compound; system; theory; remark; total electron-impact ionization cross section Q_ion(50 eV) [Å²]; total electron-impact ionization cross section Q_ion(70 eV) [Å²]; total electron-impact ionization cross section Q_ion(100 eV) [Å²]; total electron-impact ionization cross section Q_ion(200 eV) [Å²]; total electron-impact ionization cross section Q_ion(500 eV) [Å²]; total electron-impact ionization cross section Q_ion(1000 eV) [Å²]
gaseous Mo(MeCp)(CO)2; name: dicarbonyl(methylcyclopentadienyl)molybdenum; binary-encounter-Bethe (BEB) theory on Hartree-Fock orbitals with an ωB97M-V threshold; "not checked against measurements; its ionization threshold is unsure; Hartree-Fock's electronic state may differ from DFT's"; 21.9; 23.5; 23.2; 18.8; 11.2; 6.87
gaseous TaClBr; name: bromochlorotantalum; binary-encounter-Bethe (BEB) theory on Hartree-Fock orbitals with an ωB97M-V threshold; "not checked against measurements; Hartree-Fock's electronic state may differ from DFT's; a ground state's spin is unsure"; 12.5; 12.7; 11.9; 9.02; 5.12; 3.06
gaseous TaCl2Br; name: bromodichlorotantalum; binary-encounter-Bethe (BEB) theory on Hartree-Fock orbitals with an ωB97M-V threshold; "not checked against measurements; Hartree-Fock's electronic state may differ from DFT's; a ground state's spin is unsure"; 13.7; 14.2; 13.6; 10.4; 5.99; 3.60
gaseous Ga(vinyl)2; name: divinylgallium; binary-encounter-Bethe (BEB) theory on Hartree-Fock orbitals with an ωB97M-V threshold; not checked against measurements; 12.6; 13.1; 12.6; 9.97; 5.96; 3.69
gaseous Ru(PhEt)(C4H6); name: (butadiene)(ethylbenzene)ruthenium; binary-encounter-Bethe (BEB) theory on Hartree-Fock orbitals with an ωB97M-V threshold; "not checked against measurements; Hartree-Fock's electronic state may differ from DFT's"; 31.7; 33.5; 32.7; 26.0; 15.3; 9.27
gaseous Rh(dmae)2; name: bis(2-dimethylaminoethoxo)rhodium; binary-encounter-Bethe (BEB) theory on Hartree-Fock orbitals with an ωB97M-V threshold; "not checked against measurements; Hartree-Fock's electronic state may differ from DFT's"; 30.4; 33.0; 32.9; 27.0; 16.2; 9.94
gaseous Co(SiH3); name: (silyl)cobalt; binary-encounter-Bethe (BEB) theory on Hartree-Fock orbitals with an ωB97M-V threshold; "not checked against measurements; Hartree-Fock's electronic state may differ from DFT's"; 8.01; 8.00; 7.49; 5.80; 3.47; 2.15
gaseous GaMe2(NiPr2); name: (diisopropylamido)dimethylgallium; binary-encounter-Bethe (BEB) theory on Hartree-Fock orbitals with an ωB97M-V threshold; not checked against measurements; 25.3; 26.9; 26.3; 21.1; 12.5; 7.68
gaseous ZrCl2; name: zirconium dichloride; binary-encounter-Bethe (BEB) theory on Hartree-Fock orbitals with an ωB97M-V threshold; "not checked against measurements; its ionization threshold is unsure; Hartree-Fock's electronic state may differ from DFT's"; 10.8; 11.1; 10.5; 8.10; 4.64; 2.78
gaseous Mo(NtBu)F; name: (tert-butylimido)fluoromolybdenum; binary-encounter-Bethe (BEB) theory on Hartree-Fock orbitals with an ωB97M-V threshold; "not checked against measurements; Hartree-Fock's electronic state may differ from DFT's"; 15.8; 17.1; 17.0; 14.0; 8.42; 5.16
gaseous SiMe(NMe2)3; name: tris(dimethylamino)(methyl)silane; binary-encounter-Bethe (BEB) theory on Hartree-Fock orbitals with an ωB97M-V threshold; not checked against measurements; 26.9; 28.7; 28.1; 22.3; 13.1; 7.94
gaseous Nb(NtBu)(NEt2); name: (tert-butylimido)(diethylamido)niobium; binary-encounter-Bethe (BEB) theory on Hartree-Fock orbitals with an ωB97M-V threshold; "not checked against measurements; Hartree-Fock's electronic state may differ from DFT's; a ground state's spin is unsure"; 29.2; 30.9; 30.0; 23.8; 13.9; 8.43
gaseous Fe(C4H6); name: (butadiene)iron; binary-encounter-Bethe (BEB) theory on Hartree-Fock orbitals with an ωB97M-V threshold; "not checked against measurements; its ionization threshold is unsure; Hartree-Fock's electronic state may differ from DFT's"; 12.5; 13.0; 12.7; 10.2; 6.19; 3.82
gaseous Ir(dmae)2; name: bis(2-dimethylaminoethoxo)iridium; binary-encounter-Bethe (BEB) theory on Hartree-Fock orbitals with an ωB97M-V threshold; "not checked against measurements; its ionization threshold is unsure; Hartree-Fock's electronic state may differ from DFT's"; 32.2; 34.7; 34.3; 27.8; 16.6; 10.1
gaseous TaCl3(OiPr); name: trichloro(isopropoxo)tantalum; binary-encounter-Bethe (BEB) theory on Hartree-Fock orbitals with an ωB97M-V threshold; "not checked against measurements; Hartree-Fock's electronic state may differ from DFT's"; 20.2; 21.6; 21.2; 16.9; 9.97; 6.05
gaseous IrCp(CO)(PH3); name: carbonyl(cyclopentadienyl)(phosphine)iridium; binary-encounter-Bethe (BEB) theory on Hartree-Fock orbitals with an ωB97M-V threshold; "not checked against measurements; Hartree-Fock's electronic state may differ from DFT's"; 22.5; 23.7; 23.1; 18.5; 10.9; 6.62